Relaxed structures from a DFT study of these cases:
- an O vacancy with added 2 H near the interface of orthorhombic HfO2(100) on amorphous SiO2
- an O vacancy near the interface of orthorhombic HfO2(100) on amorphous SiO2

They can include metastable forms and reference structures, such as a clean host or a free molecule. Learned potentials proposed many of the starting structures, and made any amorphous part.

A periodic cell (H2Hf50O173Si37, charge +1, net moment 1 μB), relaxed in r2SCAN:
262
Lattice="11.2608 0 0 0.0512 11.2991 0 0 0 25.829" pbc="T T T"
O 9.645 7.989 0.004
O 11.165 10.243 0.037
O 6.712 1.085 0.129
O 2.869 6.025 0.18
O 4.932 7.654 0.215
O 9.276 1.905 0.289
O 0.331 6.766 0.337
O 7.235 8.849 0.266
O 4.862 4.146 0.425
O 2.456 10.928 0.395
Hf 2.421 1.852 0.938
Hf 9.079 4.117 0.941
Hf 1.088 4.955 0.934
Hf 3.549 9.296 1.074
Hf 11.257 8.589 1.18
Hf 6.814 10.698 1.242
Hf 5.893 2.794 1.345
Hf 4.625 5.883 1.279
Hf 10.435 0.623 1.432
Hf 8.204 7.392 1.4
O 8.766 10.706 1.748
O 4.238 1.598 1.784
O 10.87 3.689 1.841
O 6.561 6.192 1.873
O 1.855 8.428 1.896
O 7.687 3.326 2.413
O 2.032 3.409 2.426
O 5.333 10.064 2.397
O 0.961 1.102 2.461
O 8.87 5.595 2.575
O 4.162 7.896 2.645
O 9.905 7.91 2.553
O 6.486 1.021 2.714
O 3.251 5.581 2.676
O 11.01 10.2 2.676
O 5.311 3.979 3.043
O 0.739 6.107 2.958
O 7.494 8.629 3.004
O 3.03 10.678 3.04
O 9.782 1.62 3.124
Hf 4.611 0.52 3.593
Hf 0.281 2.848 3.602
Hf 7.043 5.104 3.631
Hf 2.425 7.306 3.603
Hf 9.252 9.668 3.701
Hf 7.935 1.816 4.004
Hf 3.434 4.064 4.006
Hf 10.279 6.287 4.004
Hf 5.643 8.569 3.952
Hf 1.273 10.847 3.977
O 3.484 1.961 4.462
O 10.306 4.221 4.518
O 5.81 6.502 4.479
O 1.256 8.754 4.508
O 8.076 11.058 4.527
O 0.516 1.3 5.045
O 9.543 8.087 5.049
O 5.054 10.324 5.018
O 7.287 3.564 5.05
O 2.746 5.816 5.12
O 1.677 3.55 5.205
O 8.441 5.817 5.205
O 3.936 8.06 5.246
O 6.159 1.301 5.288
O 10.68 10.351 5.26
O 4.665 4.255 5.722
O 0.165 6.512 5.739
O 6.929 8.796 5.693
O 2.446 11.047 5.739
O 9.128 2.018 5.772
Hf 2.307 1.805 6.259
Hf 9.087 4.08 6.268
Hf 4.571 6.334 6.251
Hf 0.084 8.611 6.253
Hf 6.841 10.858 6.253
Hf 10.337 0.635 6.607
Hf 5.86 2.875 6.623
Hf 1.368 5.125 6.635
Hf 8.106 7.413 6.577
Hf 3.638 9.644 6.598
O 6.411 6.227 7.112
O 1.921 8.496 7.126
O 4.133 1.733 7.163
O 10.908 3.952 7.167
O 8.655 10.782 7.169
O 0.848 1.146 7.645
O 9.879 7.946 7.643
O 5.404 10.199 7.634
O 7.632 3.435 7.703
O 3.164 5.644 7.682
O 8.773 5.673 7.825
O 11.023 10.186 7.827
O 6.523 1.147 7.919
O 2.008 3.378 7.877
O 4.271 7.948 7.856
O 9.754 1.731 8.444
O 5.277 3.953 8.395
O 0.779 6.238 8.36
O 7.517 8.527 8.353
O 3.062 10.77 8.377
Hf 4.748 0.619 8.891
Hf 0.199 2.871 8.912
Hf 6.944 5.217 8.878
Hf 2.501 7.423 8.858
Hf 9.213 9.714 8.868
Hf 3.453 4.066 9.248
Hf 10.181 6.415 9.17
Hf 1.216 10.84 9.178
Hf 7.894 1.936 9.308
Hf 5.693 8.66 9.273
O 5.663 6.563 9.69
O 1.23 8.761 9.663
O 10.314 4.345 9.829
O 3.563 1.965 9.895
O 8.235 11.221 9.956
O 0.61 1.274 10.247
O 2.721 5.818 10.224
O 9.59 8.15 10.238
O 5.138 10.423 10.228
O 7.26 3.729 10.38
O 8.395 5.97 10.389
O 10.675 10.374 10.373
O 1.648 3.535 10.497
O 6.144 1.46 10.57
O 3.873 8.164 10.556
O 4.609 4.286 11.024
O 0.036 6.546 11.048
O 6.966 8.901 10.968
O 9.041 2.212 11.114
O 2.311 10.851 11.1
Hf 2.329 1.597 11.439
Hf 4.452 6.37 11.425
Hf 0.145 8.672 11.417
Hf 9.003 4.265 11.467
Hf 6.692 10.928 11.614
Hf 9.854 0.441 11.686
Hf 1.232 5.134 11.697
Hf 8.222 7.556 11.844
Hf 5.901 3.048 12.065
O 6.382 6.316 12.144
O 1.808 8.29 12.338
Hf 3.366 9.502 12.284
O 10.861 3.871 12.405
O 8.409 10.954 12.573
H 0.772 1.225 12.719
O 2.863 5.806 12.772
O 3.539 0.983 12.915
O 9.906 8.241 12.887
O 8.829 5.787 12.986
O 10.983 10.451 12.977
O 6.123 1.267 13.084
O 1.855 3.211 13.101
O 5.213 10.334 13.069
Si 0.168 2.569 13.23
O 7.479 3.793 13.178
O 4.597 7.636 13.192
O 4.495 3.422 13.511
Si 6.101 7.158 13.573
O 7.29 8.206 13.56
Si 4.846 0.5 13.765
O 0.709 5.896 13.822
H 11.251 6.506 14.032
Si 10.34 9.368 14.016
Si 7.841 5.114 14.128
O 2.784 9.859 14.189
Si 3.085 3.429 14.269
Si 2.292 6.121 14.297
O 6.496 5.94 14.611
O 11.199 2.568 14.793
O 0.353 8.713 14.775
O 2.775 4.807 15.075
O 9.216 9.639 15.142
O 2.538 7.412 15.177
Si 1.925 8.931 15.168
O 4.807 0.698 15.381
O 2.838 2.288 15.389
O 8.737 4.937 15.454
O 0.385 0.233 15.992
Si 11.074 1.728 16.16
Si 4.088 1.846 16.32
O 9.517 7.325 16.354
O 9.495 1.607 16.497
O 4.995 3.2 16.488
Si 9.213 8.914 16.612
Si 9.406 5.748 16.705
O 1.838 9.476 16.702
O 10.811 5.005 17.024
O 7.456 3.091 17.213
Si 0.603 10.413 17.174
O 0.573 2.603 17.289
O 7.787 9.099 17.402
O 10.464 9.595 17.409
Si 6.008 3.605 17.689
O 3.66 1.407 17.825
Si 8.655 2.177 17.755
Si 11.061 3.784 18.087
O 6.086 5.174 18.113
O 8.621 5.586 18.083
O 0.951 11.244 18.515
O 8.018 0.948 18.575
O 9.683 3.091 18.626
Si 7.06 8.897 18.873
O 5.553 2.757 18.986
Si 7.324 5.807 18.99
O 5.442 9.031 19.135
Si 4.245 1.859 19.294
O 0.665 4.293 19.324
O 7.308 7.374 19.309
O 1.233 6.882 19.666
Si 8.404 0.115 19.902
O 7.76 9.961 19.868
Si 0.318 10.922 19.97
O 10.035 11.28 19.978
O 4.716 0.551 20.092
O 0.491 9.342 20.129
O 3.288 2.671 20.34
O 7.471 5.043 20.397
Si 1.147 5.414 20.352
O 3.052 8.719 20.351
Si 1.527 8.208 20.56
Si 4.659 8.772 20.557
O 2.625 5.105 20.895
O 0.96 0.472 21.135
O 7.963 0.958 21.183
O 5.079 4.367 21.152
O 5.153 7.422 21.311
Si 3.57 3.911 21.385
Si 4.686 0.18 21.674
Si 6.571 4.624 21.672
O 0.177 5.485 21.652
O 5.043 9.905 21.654
O 1.115 7.888 22.098
O 3.261 0.455 22.324
O 7.197 3.276 22.277
Si 7.232 1.678 22.394
Si 1.693 0.679 22.54
O 5.751 1.051 22.519
O 6.479 5.78 22.806
Si 0.457 6.582 22.818
Si 5.439 7.025 22.859
O 3.396 3.674 22.988
O 1.402 2.154 23.142
O 4.065 6.692 23.63
O 8.097 1.4 23.744
O 10.354 6.76 23.661
O 6.153 8.226 23.712
O 1.254 10.894 23.654
O 1.599 6.165 23.872
Si 2.537 2.861 24.101
Si 2.805 6.947 24.646
O 3.336 1.749 24.943
O 2.627 8.477 25.149
Si 7.913 1.923 25.235
Si 10.143 6.437 25.248
Si 5.865 8.685 25.215
Si 1.156 11.079 25.236
O 1.894 3.586 25.467
O 10.637 4.781 25.495
O 7.422 3.424 25.602
O 5.193 10.11 25.607
O 0.601 1.248 25.763
O 8.6 5.894 25.803

A periodic cell (H2Hf50O173Si37), relaxed in r2SCAN:
262
Lattice="11.2608 0 0 0.0512 11.2991 0 0 0 25.829" pbc="T T T"
O 9.635 7.979 -0.002
O 11.161 10.233 0.027
O 6.715 1.069 0.096
O 2.857 6.024 0.156
O 4.908 7.657 0.221
O 9.274 1.884 0.261
O 0.327 6.762 0.322
O 7.222 8.846 0.283
O 4.865 4.151 0.405
O 2.449 10.934 0.394
Hf 2.408 1.847 0.941
Hf 9.069 4.104 0.93
Hf 1.081 4.954 0.946
Hf 3.536 9.309 1.11
Hf 11.249 8.581 1.177
Hf 6.807 10.705 1.247
Hf 5.883 2.786 1.322
Hf 4.608 5.879 1.276
Hf 10.425 0.614 1.428
Hf 8.194 7.379 1.403
O 8.756 10.697 1.74
O 4.23 1.592 1.777
O 10.86 3.674 1.827
O 6.545 6.187 1.863
O 1.842 8.42 1.9
O 7.67 3.316 2.39
O 2.018 3.394 2.42
O 5.33 10.052 2.405
O 0.95 1.089 2.453
O 9.897 7.898 2.548
O 8.854 5.583 2.567
O 6.473 1.018 2.696
O 3.22 5.566 2.656
O 4.146 7.884 2.653
O 10.996 10.191 2.67
O 0.719 6.093 2.945
O 5.294 3.976 3.021
O 7.487 8.604 3.01
O 3.022 10.664 3.025
O 9.764 1.613 3.107
Hf 4.607 0.513 3.599
Hf 0.264 2.837 3.603
Hf 7.027 5.092 3.627
Hf 2.411 7.294 3.614
Hf 9.239 9.653 3.708
Hf 7.922 1.802 4.002
Hf 3.423 4.053 4.004
Hf 10.263 6.272 4.009
Hf 5.634 8.554 3.964
Hf 1.261 10.831 3.979
O 3.471 1.95 4.453
O 10.286 4.206 4.505
O 5.793 6.484 4.471
O 1.243 8.742 4.505
O 8.051 11.045 4.511
O 0.498 1.283 5.027
O 7.267 3.548 5.034
O 9.525 8.071 5.048
O 5.034 10.313 5.02
O 2.735 5.799 5.107
O 1.659 3.537 5.192
O 8.427 5.8 5.201
O 3.92 8.046 5.247
O 6.133 1.288 5.275
O 10.672 10.332 5.25
O 4.645 4.235 5.718
O 0.161 6.5 5.726
O 6.904 8.778 5.696
O 2.436 11.034 5.731
O 9.11 2.001 5.758
Hf 2.286 1.795 6.262
Hf 9.057 4.065 6.272
Hf 4.551 6.319 6.263
Hf 0.063 8.596 6.267
Hf 6.814 10.85 6.268
Hf 10.316 0.609 6.606
Hf 5.836 2.852 6.635
Hf 1.36 5.109 6.639
Hf 8.084 7.394 6.589
Hf 3.624 9.633 6.612
O 10.884 3.944 7.15
O 6.394 6.185 7.103
O 1.905 8.484 7.128
O 8.641 10.741 7.131
O 4.099 1.725 7.183
O 0.829 1.128 7.62
O 9.863 7.915 7.634
O 5.384 10.193 7.647
O 7.607 3.419 7.693
O 3.146 5.629 7.671
O 8.75 5.657 7.836
O 4.258 7.932 7.844
O 10.998 10.169 7.829
O 6.485 1.148 7.904
O 1.988 3.363 7.857
O 7.486 8.486 8.342
O 9.722 1.704 8.413
O 5.254 3.918 8.414
O 0.761 6.212 8.355
O 3.043 10.748 8.389
Hf 0.168 2.854 8.888
Hf 6.921 5.199 8.892
Hf 2.488 7.398 8.863
Hf 9.169 9.687 8.872
Hf 4.71 0.625 8.951
Hf 10.175 6.382 9.191
Hf 1.208 10.805 9.193
Hf 7.884 1.889 9.308
Hf 3.437 3.983 9.284
Hf 5.661 8.661 9.285
O 5.633 6.548 9.673
O 1.191 8.726 9.654
O 10.263 4.312 9.82
O 8.099 11.164 9.818
O 3.472 1.927 9.97
O 0.534 1.239 10.188
O 2.716 5.762 10.211
O 9.574 8.109 10.225
O 5.113 10.413 10.246
O 1.556 3.505 10.436
O 7.267 3.698 10.376
O 8.373 5.943 10.411
O 10.618 10.347 10.373
O 6.129 1.446 10.544
O 3.824 8.152 10.519
O 6.967 8.889 10.95
O 9.079 2.179 11.14
O 4.597 4.271 11.057
O 0.054 6.5 11.07
O 2.186 10.827 11.143
Hf 4.402 6.377 11.413
Hf 0.131 8.631 11.429
Hf 8.987 4.245 11.485
Hf 2.133 1.616 11.585
Hf 6.76 10.913 11.603
Hf 10.121 0.491 11.699
Hf 1.27 5.045 11.696
Hf 8.198 7.54 11.844
Hf 5.93 3.016 12.046
O 6.332 6.379 12.106
O 10.835 3.948 12.438
O 1.779 8.309 12.362
Hf 3.318 9.543 12.355
O 8.52 11.031 12.447
H 0.388 1.387 12.556
O 2.778 5.921 12.778
O 3.503 0.86 12.928
O 2.21 3.292 12.916
O 9.861 8.225 12.868
O 6.147 1.211 13.035
O 8.737 5.803 13.039
O 11.005 10.379 12.994
O 4.53 7.702 13.141
O 5.24 10.29 13.075
O 7.463 3.802 13.21
Si 6.024 7.225 13.528
O 4.726 3.342 13.591
O 7.251 8.225 13.559
Si 4.869 0.463 13.74
Si 10.297 9.323 14.01
Si 11.045 4.032 14.06
O 0.733 5.4 14.052
Si 3.25 3.401 14.193
Si 7.688 5.173 14.153
O 2.756 9.773 14.278
Si 2.274 5.985 14.35
O 6.291 5.963 14.536
O 0.309 2.637 14.665
H 9.777 4.21 14.67
O 0.269 8.7 14.84
O 3.052 4.784 15.048
O 9.149 9.637 15.107
O 2.369 7.307 15.221
Si 1.839 8.86 15.221
O 4.883 0.672 15.364
O 2.956 2.295 15.354
O 8.369 5.178 15.632
O 0.497 0.309 15.952
Si 0.027 1.844 16.044
Si 4.184 1.838 16.294
O 9.678 1.805 16.334
O 5.131 3.158 16.516
O 9.492 7.406 16.509
Si 9.159 8.999 16.611
Si 9.322 5.827 16.777
O 1.746 9.455 16.753
O 10.724 4.983 16.889
O 0.732 2.725 17.213
Si 0.566 10.495 17.151
O 7.576 3.038 17.269
O 7.723 9.191 17.383
O 10.377 9.764 17.379
Si 8.842 2.158 17.679
Si 6.126 3.55 17.729
O 3.725 1.411 17.806
Si 11.126 3.838 18.009
O 6.201 5.118 18.165
O 8.745 5.585 18.252
O 8.332 0.837 18.446
O 0.777 0.076 18.492
O 9.836 3.046 18.61
Si 7.048 8.944 18.862
O 5.644 2.695 19.018
Si 7.382 5.826 19.058
O 0.709 4.423 19.221
O 5.437 9.06 19.16
Si 4.291 1.845 19.283
O 7.312 7.411 19.257
O 1.336 6.93 19.666
Si 8.472 0.125 19.89
O 7.758 10.004 19.86
O 0.591 9.381 20.013
Si 0.342 10.958 19.978
O 4.688 0.519 20.095
O 10.058 11.213 20.242
O 3.341 2.681 20.323
Si 1.191 5.462 20.327
O 7.501 5.146 20.506
O 3.097 8.761 20.458
Si 1.565 8.255 20.567
Si 4.706 8.797 20.603
O 2.641 5.093 20.9
O 7.907 1.093 21.038
O 1.075 0.476 21.107
O 5.109 4.382 21.16
O 5.212 7.436 21.329
Si 3.6 3.91 21.385
O 0.189 5.533 21.604
Si 4.715 0.189 21.685
Si 6.579 4.662 21.734
O 5.125 9.925 21.692
O 1.036 7.957 22.075
O 7.227 3.32 22.322
O 3.309 0.442 22.381
Si 7.256 1.718 22.351
Si 1.737 0.678 22.549
O 5.775 1.099 22.491
Si 0.432 6.62 22.792
O 6.445 5.783 22.893
Si 5.436 7.05 22.891
O 3.421 3.674 22.989
O 1.432 2.156 23.135
O 4.036 6.747 23.619
O 10.331 6.747 23.646
O 1.255 10.898 23.646
O 8.117 1.385 23.695
O 6.153 8.248 23.736
O 1.587 6.215 23.833
Si 2.555 2.868 24.108
Si 2.78 6.977 24.647
O 3.35 1.758 24.952
Si 7.917 1.905 25.198
Si 10.134 6.428 25.241
O 2.598 8.498 25.164
Si 5.848 8.693 25.24
Si 1.152 11.073 25.233
O 1.892 3.59 25.463
O 10.633 4.777 25.489
O 7.425 3.406 25.568
O 5.177 10.116 25.626
O 0.595 1.244 25.751
O 8.591 5.882 25.796

A periodic cell (H2Hf50O173Si37, charge +2), relaxed in r2SCAN:
262
Lattice="11.2608 0 0 0.0512 11.2991 0 0 0 25.829" pbc="T T T"
O 11.156 10.236 0.034
O 6.703 1.079 0.147
O 2.862 6.018 0.16
O 4.929 7.652 0.204
O 9.267 1.902 0.309
O 0.33 6.753 0.324
O 7.233 8.839 0.269
O 4.843 4.126 0.447
O 2.447 10.917 0.39
Hf 2.418 1.839 0.933
Hf 9.078 4.105 0.944
Hf 1.084 4.945 0.929
Hf 3.541 9.279 1.051
Hf 11.253 8.575 1.165
Hf 6.807 10.686 1.242
Hf 4.615 5.883 1.259
Hf 10.432 0.609 1.43
Hf 5.886 2.78 1.358
Hf 8.198 7.375 1.39
O 4.23 1.579 1.792
O 10.87 3.68 1.849
O 8.76 10.693 1.755
O 6.552 6.17 1.873
O 1.851 8.412 1.891
O 7.687 3.31 2.427
O 2.032 3.39 2.442
O 5.329 10.05 2.4
O 0.956 1.087 2.464
O 9.902 7.893 2.542
O 8.866 5.579 2.577
O 4.162 7.878 2.631
O 6.481 1.005 2.729
O 3.257 5.563 2.671
O 11.009 10.181 2.671
O 0.74 6.093 2.957
O 7.491 8.607 3.005
O 3.024 10.662 3.045
O 9.781 1.604 3.134
O 5.312 3.941 3.073
Hf 4.601 0.502 3.588
Hf 0.28 2.83 3.599
Hf 7.037 5.082 3.626
Hf 2.425 7.289 3.587
Hf 9.248 9.651 3.686
Hf 5.637 8.552 3.938
Hf 7.933 1.799 4.004
Hf 3.432 4.043 4.002
Hf 10.277 6.269 3.993
Hf 1.266 10.832 3.968
O 3.483 1.94 4.48
O 10.31 4.204 4.529
O 5.808 6.484 4.484
O 1.254 8.734 4.503
O 8.075 11.038 4.533
O 9.543 8.065 5.041
O 5.054 10.306 5.019
O 0.516 1.282 5.05
O 7.288 3.546 5.063
O 2.745 5.796 5.119
O 1.678 3.527 5.226
O 8.438 5.796 5.202
O 3.931 8.043 5.234
O 6.16 1.283 5.312
O 10.672 10.334 5.251
O 4.662 4.234 5.737
O 0.162 6.487 5.743
O 6.923 8.776 5.693
O 2.442 11.027 5.744
O 9.128 2.001 5.784
Hf 4.571 6.314 6.237
Hf 0.088 8.586 6.23
Hf 6.843 10.834 6.244
Hf 2.306 1.781 6.261
Hf 9.088 4.06 6.26
Hf 10.34 0.615 6.592
Hf 5.86 2.861 6.625
Hf 1.366 5.102 6.634
Hf 8.097 7.386 6.555
Hf 3.642 9.625 6.581
O 6.409 6.194 7.115
O 1.925 8.475 7.12
O 4.13 1.725 7.188
O 10.903 3.933 7.187
O 8.652 10.773 7.177
O 0.837 1.128 7.649
O 9.871 7.925 7.63
O 5.402 10.191 7.639
O 7.631 3.416 7.718
O 3.166 5.617 7.687
O 8.77 5.651 7.822
O 4.28 7.928 7.841
O 11.032 10.154 7.8
O 1.997 3.358 7.918
O 6.533 1.13 7.952
O 7.511 8.508 8.343
O 5.278 3.925 8.423
O 0.779 6.222 8.367
O 3.064 10.756 8.374
O 9.745 1.719 8.471
Hf 2.509 7.402 8.834
Hf 9.219 9.666 8.823
Hf 4.746 0.6 8.888
Hf 0.18 2.854 8.926
Hf 6.947 5.197 8.874
Hf 1.218 10.81 9.148
Hf 10.174 6.387 9.152
Hf 7.886 1.934 9.314
Hf 3.455 4.043 9.252
Hf 5.69 8.648 9.26
O 5.669 6.547 9.687
O 1.251 8.741 9.659
O 3.55 1.935 9.932
O 10.314 4.33 9.852
O 8.292 11.215 9.994
O 0.594 1.227 10.241
O 2.724 5.796 10.227
O 9.581 8.116 10.219
O 5.117 10.404 10.233
O 10.676 10.308 10.32
O 7.287 3.699 10.4
O 8.385 5.955 10.39
O 3.868 8.134 10.538
O 6.159 1.439 10.595
O 1.635 3.513 10.575
O 4.613 4.266 11.042
O 11.287 6.542 11.043
O 6.952 8.903 10.956
O 2.317 10.841 11.107
O 9.114 2.208 11.208
Hf 2.297 1.57 11.411
Hf 4.479 6.354 11.415
Hf 0.143 8.633 11.39
Hf 9.004 4.282 11.488
Hf 9.747 0.341 11.554
Hf 6.63 10.914 11.649
Hf 1.277 5.195 11.693
Hf 8.216 7.566 11.833
Hf 5.914 3.05 12.092
O 6.388 6.324 12.152
O 1.792 8.255 12.337
Hf 3.36 9.454 12.257
O 10.867 3.971 12.474
H 0.38 1.567 12.622
O 8.35 10.942 12.587
O 2.901 5.835 12.784
O 3.48 1.107 12.95
O 9.887 8.313 12.852
O 10.934 10.554 12.946
O 8.828 5.821 12.99
O 6.072 1.277 13.113
O 5.129 10.379 13.061
O 1.913 3.344 13.241
O 7.499 3.813 13.185
O 4.602 7.665 13.172
Si 0.336 2.866 13.367
O 7.279 8.244 13.54
O 4.575 3.505 13.576
Si 6.104 7.184 13.573
Si 4.767 0.539 13.782
O 0.765 5.927 13.853
Si 10.314 9.444 13.985
Si 7.845 5.143 14.138
H 0.039 6.514 14.105
O 2.748 9.926 14.128
Si 2.349 6.2 14.307
Si 3.202 3.544 14.375
O 6.502 5.974 14.616
O 0.339 8.788 14.726
O 10.963 2.547 14.752
O 2.891 4.939 15.137
Si 1.904 9.014 15.137
O 9.196 9.682 15.123
O 2.55 7.512 15.16
O 4.736 0.706 15.399
O 2.845 2.386 15.442
O 8.743 4.96 15.457
O 0.352 0.273 15.957
Si 10.99 1.737 16.165
O 9.5 7.362 16.331
Si 4.075 1.864 16.367
O 5.005 3.204 16.509
O 9.44 1.576 16.56
Si 9.194 8.951 16.595
Si 9.395 5.791 16.709
O 1.827 9.552 16.669
O 10.809 5.062 17.025
O 0.538 2.659 17.209
Si 0.579 10.463 17.156
O 7.455 3.134 17.252
O 7.774 9.126 17.394
O 10.452 9.629 17.382
Si 6.001 3.634 17.721
Si 8.634 2.209 17.813
O 3.643 1.425 17.863
Si 11.063 3.826 18.069
O 6.069 5.205 18.127
O 8.607 5.617 18.079
O 0.865 0.009 18.488
O 9.699 3.127 18.632
O 7.982 1.007 18.651
Si 7.052 8.917 18.87
O 5.537 2.784 19.009
Si 7.315 5.833 18.999
O 5.433 9.045 19.133
Si 4.241 1.875 19.33
O 0.708 4.302 19.289
O 7.31 7.398 19.312
O 1.248 6.891 19.65
Si 8.399 0.122 19.935
O 7.752 9.974 19.868
Si 0.316 10.943 19.952
O 10.03 11.28 19.969
O 4.727 0.565 20.111
O 0.519 9.362 20.066
Si 1.162 5.423 20.335
O 3.279 2.677 20.374
O 7.468 5.054 20.397
O 3.056 8.722 20.369
Si 1.525 8.22 20.544
Si 4.664 8.778 20.562
O 2.631 5.12 20.905
O 0.963 0.476 21.125
O 7.984 0.924 21.245
O 5.08 4.372 21.172
O 5.166 7.425 21.305
Si 3.569 3.926 21.407
O 0.172 5.49 21.622
Si 4.69 0.181 21.69
Si 6.578 4.626 21.677
O 5.054 9.909 21.66
O 1.066 7.908 22.072
O 3.259 0.444 22.332
O 7.209 3.275 22.271
Si 7.231 1.679 22.417
Si 1.691 0.676 22.535
O 5.745 1.061 22.541
O 6.488 5.782 22.812
Si 0.439 6.586 22.792
Si 5.447 7.026 22.852
O 3.391 3.691 23.01
O 1.404 2.15 23.142
O 4.068 6.695 23.622
O 10.341 6.736 23.65
O 1.241 10.892 23.647
O 6.16 8.228 23.706
O 8.093 1.405 23.768
O 1.593 6.179 23.84
Si 2.534 2.856 24.104
Si 2.799 6.943 24.624
O 3.334 1.743 24.947
O 2.621 8.47 25.141
Si 10.137 6.42 25.236
Si 5.867 8.683 25.206
Si 1.146 11.072 25.229
Si 7.903 1.92 25.255
O 1.888 3.574 25.475
O 10.633 4.765 25.498
O 7.409 3.419 25.625
O 5.194 10.105 25.607
O 0.594 1.24 25.766
O 8.596 5.877 25.802
O 9.64 7.973 25.825
